DFT results

Calculations on a Σ27(115) grain boundary in Cu with C at interstitial site 1 in a 2-fold supercell with r2SCAN (relaxing) yield a per-defect segregation energy of -0.975 eV, a grain boundary energy (GBE) of 0.323 J m⁻² and a grain-boundary free volume of 0.305 Å.

Calculations on a Σ27(115) copper grain boundary modeled in a 3-fold cell with the atom at the small-volume site removed with PET-MAD (a learned potential, grain ang: 18, relaxed ang: 13) yield a per-defect segregation energy of -0.432 eV, a grain boundary energy (GBE) of 1.02 J m⁻² and a grain-boundary free volume of 0.248 Å.

Calculations on a Σ13(510) grain boundary in molybdenum with carbon segregated to interstitial site 1 with r²SCAN yield a per-defect segregation energy of -2.39 eV, a grain boundary energy (GBE) of 0.442 J m⁻², a grain-boundary free volume of 0.334 Å and a specific resistance AR of 0.8557 fΩ m².

With r²SCAN, we obtain for a (11-24) ruthenium grain boundary (form 2) containing an interstitial sulfur impurity at position 2 a per-defect segregation energy of -2.51 eV, a grain boundary energy (GBE) of 0.838 J m⁻², a grain-boundary free volume of 0.617 Å and a specific resistance AR of 0.7821 fΩ m².

With PET-MAD (a learned potential), we obtain for a Σ5(310) boundary in copper with S occupying interstice 1 and O occupying interstice 3 a per-defect segregation energy of -1.11 eV, a grain boundary energy (GBE) of -0.81 J m⁻² and a grain-boundary free volume of 1.37 Å.

With PET-MAD (a learned potential), we obtain for a Σ9(221) grain boundary in Cu with S in hole 1 and its roomy atom taken out a per-defect segregation energy of -0.499 eV, a grain boundary energy (GBE) of 1.03 J m⁻² and a grain-boundary free volume of 1.05 Å.

Calculations on the Co Σ5(210) grain boundary with B at interstitial site 1 with PET-OMATPES (a learned potential) yield a per-defect segregation energy of -2.44 eV, a grain boundary energy (GBE) of -1.34 J m⁻² and a grain-boundary free volume of 0.442 Å.

Calculations on a Σ7(123) grain boundary in Mo, second form, with S in hole 1 with PET-MAD (a learned potential) yield a per-defect segregation energy of -2.91 eV and a grain-boundary free volume of 0.407 Å.

Calculations on a (20-23) grain boundary in Ru (structure 2) with a vacancy at the tight site with PET-MAD (a learned potential) yield a per-defect segregation energy of -2.44 eV, a grain boundary energy (GBE) of 1.55 J m⁻² and a grain-boundary free volume of 0.264 Å.

With r²SCAN, we obtain for a (10-13) grain boundary in Ru with C in hole 1 a per-defect segregation energy of -1.16 eV, a grain boundary energy (GBE) of -0.0434 J m⁻², a grain-boundary free volume of 0.273 Å and a specific resistance AR of 0.386 fΩ m².

Calculations on a Σ3(111) grain boundary in Mo with a vacancy at the compressed site (2-fold supercell) with r²SCAN yield a per-defect segregation energy of -1.76 eV, a grain boundary energy (GBE) of 2.65 J m⁻², a grain-boundary free volume of 0.300 Å and a specific resistance AR of 0.8276 fΩ m².

Calculations on a (10-11) grain boundary in Ru with O at interstitial site 1, in a 2-fold supercell with PET-MAD (a learned potential, grain ang: 16, relaxed ang: 12) yield a per-defect segregation energy of -0.903 eV, a grain boundary energy (GBE) of -0.148 J m⁻² and a grain-boundary free volume of 0.305 Å.